HSE run on AsCoO5V (C2/c) finished: mean atomic volume = 11.8 Å³/atom
r2SCAN+rVV10 run on Cl14Pd5 (C2) finished: mean atomic volume = 23.1 Å³/atom
HSE06+D3 run on CuSbSeTe (P3m1) finished: computed Eg (direct) = 1.18 eV, mass per unit volume = 6.57 g/cm^3, energy relative to competing phases = 51 meV/atom
GGA-PBE run on Cs2PdI6 (Fm-3m) finished: mean atomic volume = 44.5 Å³/atom
r²SCAN run on EuGe2Ir (Cmcm) finished: mass per unit volume = 10.14 g/cm^3, energy relative to competing phases = 61 meV/atom, cohesive energy = 4.93 eV/atom, density of states at the Fermi level = 0.57 per eV per atom
r2SCAN+rVV10 run on Ag6Ge (P63/m) finished: mass per unit volume = 10.07 g/cm^3, energy relative to competing phases = 69 meV/atom, cohesive energy = 3.23 eV/atom, density of states at the Fermi level = 0.27 per eV per atom
HSEsol run on Al2Se3 (aluminum selenide) (Pca2_1) finished: ΔHf = -0.98 eV/atom; vs lab value: Al2Se3 (phase not stated): formation enthalpy -135 kcal/mol, or -1.17 eV/atom (298 K)
r²SCAN run on CsPd2As2 (P4/mmm), no spin finished: ΔHf = -0.44 eV/atom
r²SCAN run on MnPtO3 (Imm2) finished: mean atomic volume = 10.9 Å³/atom
r2SCAN+U+rVV10 run on Co2KO3 (Cm) finished: mean atomic volume = 13.8 Å³/atom
GGA-PBE run on CoGe2Sc (Immm) finished: ΔHf = -0.57 eV/atom
r²SCAN run on RbReO4 (rubidium perrhenate) (I4_1/a) finished: mass per unit volume = 4.94 g/cm^3, energy relative to competing phases = -184 meV/atom, cohesive energy = 5.33 eV/atom; vs lab value: density 4.99 g/cm³ (H0_4)
r²SCAN run on MgP3Y4 (P6_3/mmc) finished: mean atomic volume = 25.6 Å³/atom
r²SCAN run on YCoGe2 (Cmcm) finished: mass per unit volume = 6.95 g/cm^3, energy relative to competing phases = 0 meV/atom, cohesive energy = 4.76 eV/atom, density of states at the Fermi level = 0.43 per eV per atom
GGA-PBEsol run on Tc2Ti3 (I4/mmm) finished: mass per unit volume = 7.54 g/cm^3, density of states at the Fermi level = 1.22 per eV per atom
GGA-PBE run on ScTi3C4 (Pm-3m) finished: mean atomic volume = 10.7 Å³/atom